DFT results

With r²SCAN, we obtain for Ca2ZnSi2O7 [P-421m] an incompressibility of 100 GPa.
With r²SCAN, we obtain for Hf5Ir2Cu3AlSn4 [C2] an incompressibility of 131 GPa.
With r²SCAN, we obtain for Sc3SiB6 [No. 10] an incompressibility of 174 GPa.
With r²SCAN, we obtain for lutetium niobium carbide (Lu6Nb6C11) [No. 12] an incompressibility of 193 GPa.
Calculations on copper ruthenium oxide (Cu3Ru4O12) [No. 204] with r²SCAN+U yield an incompressibility of 236 GPa.
With r²SCAN, we obtain for Cd5Sn3Ge2N10 [No. 82] an incompressibility of 143 GPa.
With r²SCAN+rVV10, we obtain for cesium indium antimonide (CsIn4Sb5) [No. 6] an incompressibility of 31 GPa.
Calculations on Au7Zn [I4/mmm] with r²SCAN yield an incompressibility of 150 GPa.
With r²SCAN+rVV10, we obtain for Rb12K12AgO6Cl11 [No. 5] an incompressibility of 19 GPa.
Calculations on V2Sb2O7 [No. 14] with r²SCAN+U yield an incompressibility of 49 GPa.
Calculations on KLiMg11O10F4 [No. 164] with r²SCAN yield an incompressibility of 108 GPa.
With r²SCAN, we obtain for sodium uranium oxide (Na4UO5) [No. 87] an incompressibility of 57 GPa.
With r²SCAN+U, we obtain for TiV19O20 [I4] an incompressibility of 185 GPa.
Calculations on hafnium tantalum tin carbide (Hf6Ta3Sn4C6) [No. 166] with r²SCAN yield an incompressibility of 170 GPa.
Calculations on barium aluminum sulfide (Ba3Al12S20) [No. 31] with r²SCAN yield an incompressibility of 36 GPa.
With r²SCAN, we obtain for Sr3YBiSe3 [I-43m] an incompressibility of 47 GPa.